{"compound": "Pt9LiAg2", "space_group": "P-3m1", "system": "(0001) plane strained biaxially by -1.6%", "method": "r2SCAN", "density of states within about 0.4 eV of the Fermi level [states/eV per atom]": 0.709, "energy relative to the unstrained cell [meV/atom]": 9.416, "mean in-plane stress, positive in tension [GPa]": -6.370}